Computed values

[r2SCAN+rVV10] CuGa6Sb7Te8Cl24 (space group P-1): electrons per atom (filled shells, Cl 3p) = 5.4, band centre from the valence band top (filled shells, Cl 3p) = -3.20 eV
[r²SCAN] orthorhombic ordered TiGa1.5Al1.5 (space group Pmmm, No. 47): elastic constant (C11) = 192 GPa, elastic constant (C12) = 86.6 GPa, elastic constant (C13) = 77.4 GPa, elastic constant (C22) = 189 GPa, elastic constant (C23) = 65.2 GPa, elastic constant (C33) = 183 GPa
[HSE06] CsPbPuS3 (space group P21/m): calculated band gap = 1.96 eV
[r²SCAN] monoclinic Au4Sn (space group C2/m, No. 12): states at the Fermi level per eV per atom of its element (Au 5d) = 0.075, states at the Fermi level per eV per atom of its element (Sn 5s) = 0.10, states at the Fermi level per eV per atom of its element (Sn 5p) = 0.40
[r²SCAN] hexagonal ScZnGa (space group P63mc, No. 186): electrons per atom (filled shells, Ga 4p) = 3.1, band centre from the Fermi level (filled shells, Ga 4p) = -2.52 eV
[r²SCAN] tetragonal La2Ag3AuAl4 (space group P-4m2, No. 115): shear modulus = 36.1 GPa, Young's modulus = 95.0 GPa, Poisson ratio = 0.32, density = 7.10 g/cm³, hydrostatic bulk modulus = 86.7 GPa, universal anisotropy index = 0.49
[r2SCAN shifted to the HSE06 gap + SOC] Mg2BiBr (space group Cmcm): calculated onset above band gap = 0.11 eV, onset of direct absorption at 10 per μm = 2.29 eV, efficiency of an ideal solar cell 0.5 μm thick by direct absorption = 28.4 %
[r²SCAN] orthorhombic Y3Co4Ge4 (space group Immm, No. 71): electrons per atom (filled shells, Ge 4p) = 3.1, band centre from the Fermi level (filled shells, Ge 4p) = -3.21 eV